[rev-vdW-DF2] reaction CH3CH2I* → C2H5* + I* on Ru(0001) precovered with 2.9 TMM per nm², 1.02 nm² cell, tmm: trimethylenemethane: d(C–I) at the transition state for the bond being cleaved = 2.74 Å, magnitude of the TS imaginary frequency with the slab atoms held fixed = 223 cm-1, q_Bader(ads) at the TS = -0.15 e, ZPE(TS) − ZPE(reactant state) = -0.07 eV
[LAK ΔSCF on r²SCAN geometries] a-Ga-Zn-O (cation ratio Ga:Zn = 2:1), Ga atom (with a share of the trapped electrons; neighbours O at 1.83, 1.89 and 1.90 Å; nearest metal Ga at 2.47 Å; 1.27 Å from the defect) at an O vacancy with one H 3.5 Å away (charge -1; as H on metal; the missing O was bonded to 2 Ga and 1 Zn; the metals nearest to the vacant site are Ga at 1.3 Å, Ga at 1.8 Å, Zn at 2.1 Å, Ga at 3.2 Å and Ga at 3.5 Å) (remark: not checked against measurements; a learned potential made the glass; metals trap two of the electrons; without the cell's charged background, about 0.2 eV higher per unit of positive charge): ΔBE(Ga 2p) relative to the Ga mean in the defect-free film = -0.98 eV
[r²SCAN molecular dynamics] InGaZnO4, PKA on the O sublattice, layered, Ga/Zn-ordered structure, axes b < a < c, bonded to 1 Ga and 3 In, 182-atom cell at 0 K, kicked along [-1 0.76 0.51], 20° from pointing at a bonded neighbour, on a line that passes 0.8 Å from the In atom 2.1 Å ahead, one trajectory after a recoil of 29.7 eV: final displacement of the primary knock-on atom = 4.2 Å
[TASK] near-interface O interstitial in the m-HfO2(001)/a-SiO2 stack, d = 5.5 Å from interface 1 into a-SiO2, bonding: 1 O (q = +2), 2 Si (q = -2) (remark: one site in one model; shallow levels aren't counted; includes a wider rearrangement of the stack; the defect moves or rebonds away from this site; its depth differs with its charge): stable charge state with the Fermi level at the VBM of monoclinic HfO2 = 2 e, stable charge state for a Fermi level at the conduction band bottom of monoclinic HfO2 = -2 e